DFT results

compound	case	method	remark	result
amorphous SiO2 with 1.4 × 10¹⁴ free OH groups/cm²	etch step (*O)3Si(OH) + H2O(g) + H2O(g) → (*O)2Si(OH)2 + *OH + H2O(g) (H2O breaking the Si-O back bond, with a second H2O as the proton's relay), at the silicon atom originally bound to oxygen at 1.62, 1.64, 1.64 and 1.66 Å, with the 1.66 Å bond being cleaved, 1.45 nm² slab model	rev-vdW-DF2//r2SCAN+rVV10	not checked against measurements; one patch of a glass that a learned potential made; one site of one small amorphous model; the surface is metastable, as it has a lower form	co-adsorption energy of the two reactant molecules (negative if bound) -1.80 eV; relative energy of the separated products (separated reactants = 0) -1.70 eV; relative energy of the adsorbed product state (separated reactants = 0) -2.12 eV; energy required to desorb the volatile reaction product 0.42 eV
dimerized Ge(100)-(2×1) with one terminal Ge-H bond per dimer atom	etch step (*Ge)Ge(OH)3 + H2O(g) + NH3(g) → *GeH + Ge(OH)4(g) + NH3(g) (H2O breaking the last Ge-Ge back bond, with NH3 as the proton's relay; once the site has reacted with 2 H2O), lateral cell size: 1.28 nm²	r2SCAN+rVV10	not checked against measurements	co-adsorption energy of the two reactant molecules (negative if bound) -1.08 eV
(0001)-oriented β-Si3N4 covered by NH2 and NH species at respective areal densities of 6.0 and 6.0 per nm²	etch step (*N)Si(OH)3 + H2O(g) + H2O(g) → *NH + H2O(g) + Si(OH)4(g) (H2O breaking the last Si-N back bond, with a second H2O as the proton's relay; once the site has reacted with 2 H2O), lateral cell size: 1.50 nm²	HSE06-D3(BJ)//r2SCAN+rVV10 with a ωB97M-V cluster correction	not checked against measurements	co-adsorption energy of the two reactant molecules (negative if bound) -1.15 eV; relative energy of the separated products (separated reactants = 0) -0.02 eV; relative energy of the adsorbed product state (separated reactants = 0) -1.50 eV; total desorption energy of the two gaseous products 1.49 eV